Computed values

Formula; Case; Functional; Remark; Common logarithm of the zero-point-corrected back-reaction rate in s⁻¹ at 125 °C; Common logarithm of the zero-point-corrected back-reaction rate in s⁻¹ at 400 °C
C dangling-bond centre (C adatom over second-layer C, three Si neighbours) near the SiO2 interface of polar-face 4H-SiC; 0.5 Å into the amorphous SiO2 from interface 1, the Si face, (0001), of 4H-SiC against SiO2, total charge 0, reaction: among the atoms of C• + H2O, a step that breaks Si-C and O-H and forms C-H; HSE06 + transition-state theory with a kT/h prefactor; "one path at one site in one model; a more direct path may be much lower; not checked against measurements"; -28.3; -11.2
an As dangling bond (backed by two Ga and one In) near the interface of Al2O3 on In0.5Ga0.5As(110); 1.0 Å into the In0.5Ga0.5As from interface 1, the upper (110) face of In0.5Ga0.5As against Al2O3, total charge 0, reaction: among the atoms of As• + HF, a step that breaks As-H and forms As-H; r²SCAN + transition-state theory with a kT/h prefactor; "one path at one site in one model; a more direct path may be much lower; not checked against measurements"; -14.8; -3.2